Formula	Symmetry	System	Method	Remark	Result	experimental value
löllingite-type ruthenium diarsenide	-	-	r2SCAN	-	elastic compliance S11 at 0 K 3.77 1/TPa; elastic compliance S22 at 0 K 2.77 1/TPa; elastic compliance S33 at 0 K 4.39 1/TPa; elastic compliance S12 at 0 K -0.81 1/TPa; elastic compliance S13 at 0 K -1.39 1/TPa; elastic compliance S23 at 0 K -0.11 1/TPa	-
AgGaOS	P21/c	-	r2SCAN	has imaginary modes; without LO-TO splitting	ω_max(Γ) 787 1/cm	-
hexagonal potassium germanium fluoride	P63mc	-	HSE06	-	clamped-ion dielectric permittivity ε(∞) 1.95; index of refraction (n) 1.40; double refraction 0.007; below-bandgap Fresnel reflectance 0.027; electronic polarisability 7.47 Å³ per formula unit	K2GeF6 (P-3m1): refractive index 1.383 (single crystal, at 589 nm, in the basal plane)
Ti(PO4)F	C2/c	CB electrons	r2SCAN+SOC	-	thermoelectric power at 900 K and a carrier density of 1e+18 cm⁻³ -824 μV/K; thermoelectric power at 900 K and a carrier density of 1e+19 cm⁻³ -626 μV/K; thermoelectric power at 900 K and a carrier density of 1e+20 cm⁻³ -428 μV/K; thermoelectric power at 900 K and a carrier density of 1e+21 cm⁻³ -233 μV/K	-
LiBeSb	P63mc	T = 300 K	r2SCAN	-	50% quantile of the κ_L-weighted phonon frequency distribution 80 1/cm; 90% quantile of the κ_L-weighted phonon frequency distribution 109 1/cm	-
ZrCuSiP	P4/nmm	-	r2SCAN	-	mean CLTE (1000 K) 11.1 ppm/K; mean CLTE (1300 K) 11.2 ppm/K	-
InGa2MoO6	C2/c	T = 300 K	r2SCAN+U	-	ω at 50% κ_ph accumulation (100 nm grains) 90 1/cm; ω at 90% κ_ph accumulation (100 nm grains) 214 1/cm	-
SrAg2Se2	P-3m1	-	r2SCAN+SOC	The undoped crystal's own electrons and holes change the coefficient by 10 μV/K or more up to 10¹⁸ per cm³ at 900 K, and the second set's often at heavier doping and lower temperature too. Those values hang on the gap, and on giving electrons and holes the same relaxation time. r2SCAN usually makes a gap too narrow. HSE06 gives these bands a gap of 1.39 eV	undoped conductivity σ along lattice vector a divided by scattering time τ at 600 K 0.00038 ×10¹⁸ per Ω m s; undoped conductivity σ along lattice vector a divided by scattering time τ at 900 K 0.016 ×10¹⁸ per Ω m s; σ_cc/τ at zero doping and T = 600 K 0.00039 ×10¹⁸ per Ω m s; σ_cc/τ at zero doping and T = 900 K 0.017 ×10¹⁸ per Ω m s	-